Computed values

DFT (PBEsol) run on Fe-Co compound FeCo2 (space group P-6m2), (11-20) face, 6.1-Å-thick slab finished: surface energy = 2.70 J/m2
DFT (PBE) run on 6R-CaSi2 (space group R-3m), (11-20) surface, 3.9 Å film finished: surface energy = 0.82 J/m2
r2SCAN meta-GGA run on (110)-oriented L10 AuPd surface (space group P4/mmm), 12.0-Å-thick slab finished: surface energy = 1.46 J/m2
DFT (PBE) run on (001)-oriented B1 lead(II) sulfide surface, 8.8-Å-thick slab finished: surface energy = 0.24 J/m2
DFT (PBE) run on Co2NiSi6 (space group I4/mmm), (100) surface, 7.5 Å film (remark: doubtful: it includes the strain energy of another functional's geometry) finished: surface energy = 1.59 J/m2
RPBE run on MgCdSe2 (magnesium cadmium selenide) (space group I-42d), (110) face, 10.6-Å-thick slab (remark: doubtful: it includes the strain energy of another functional's geometry) finished: surface energy = 0.27 J/m2
DFT (PBE) run on Au-Cu-Sn compound AuCuSn8 (space group C222), (010) face, 17.7-Å-thick slab finished: surface energy = 0.33 J/m2
PBE+D3 run on (10-10)-oriented hexagonal cadmium sulphide surface, 7.3-Å-thick slab (remark: doubtful: it includes the strain energy of another functional's geometry) finished: surface energy = 0.48 J/m2